First-principles data

## amorphous Ga-Zn oxide (Ga:Zn = 5:1), O atom (bonded to 3 Ga at 1.82 to 2.01 Å), defect-free, quenched sample 7
HSE06 on r2SCAN geometries results
remark: such values missed their lab check; a learned potential made the glass
C_Q(¹⁷O): 5.25 MHz

## antimony replacing a dangling-bond germanium atom back-bonded to three germanium atoms close to the Ge(001)–GeO$_{2}$ interface, 1.4 Å into the Ge from interface 2
HISS results
remark: one site in one model; shallow levels aren't counted
most stable charge state over the full Ge bandgap: 0.00 e